Task: estimate the HSE06 hybrid DFT result for rhombohedral Cs4BeAs2 [No. 166].
Answer: Debye temperature Θ_D from the average sound velocity 119.8 K

Task: estimate the r2SCAN meta-GGA result for monoclinic NaAuS3 [No. 15].
Answer: direction-averaged hole mass m_h (harmonic mean) 1.116 m0

Task: estimate the DFT (PBEsol) result for Li4ZnN2 [R-3m].
Answer: Debye temperature Θ_D from the average sound velocity 620.6 K

Q: What does MACE-MPA-0 (machine-learned potential) give for rhombohedral TiW6 [No. 166]?
A: The V/N is 16.1 Å³/atom.

Q: What does MACE-MPA-0 (machine-learned potential) give for orthorhombic K3AgCl4 [No. 65] (remark: doubtful: it relaxed to a cell whose proportions differ from the given one's by over 8%)?
A: The formation enthalpy is -1.66 eV atom⁻¹.

Task: estimate the HSE06 hybrid DFT result for LiZrRhPb [F-43m].
Answer: theoretical energy band gap 1.60 eV

Q: What does r2SCAN meta-GGA give for KVF2Cl2 [P4/mmm]?
A: The volumetric mass density is 2.708 g/cc, the mean nearest-neighbour distance is 2.299 Å, the length of lattice vector a is 3.866 Å, the unit cell dimension c is 8.163 Å and the average V-site bond length (4 nearest neighbors) is 1.933 Å.

Task: estimate the r2SCAN meta-GGA result for zinc-blende SiGe (+2.25% uniaxial strain along [110], other dimensions held).
Answer: mean nearest-neighbour distance 2.409 Å, shortest Si–X distance (X in the first shell) 2.409 Å and longest Si–X distance (X = first-shell neighbor) 2.428 Å

Q: What does DFT (PBEsol) give for tetragonal YScAg2 [No. 123]?
A: The longitudinal wave velocity of the polycrystalline aggregate is 4.210 km/s, the v_t (polycrystal) is 2.076 km/s and the Debye temperature Θ_D from the average sound velocity is 250.8 K.

Q: What does DFT (PBEsol) give for HfPd [Pmma]?
A: The DOS near E_F (about ±0.2 eV) is 0.981 states/eV per atom, the Fermi velocity averaged over the Fermi surface is 3.974 10⁵ m/s, the directionally averaged bare plasma frequency is 5.419 eV and the orientation-averaged ρλ product is 7.888 10⁻¹⁶ Ω m².

Q: What does PET-OMat-S (machine-learned potential) give for B2 RhAl [Pm-3m] (+2% biaxial strain in the (111) plane)?
A: The elastic strain energy is 11.95 meV atom⁻¹ and the ⟨σ_∥⟩ (tension positive) is 6.862 GPa.

Q: What does r²SCAN+rVV10 give for InGa5BAs7 [R3m] (-1.5% uniaxial strain along [0001])?
A: The V/N is 21.8 Å³/atom.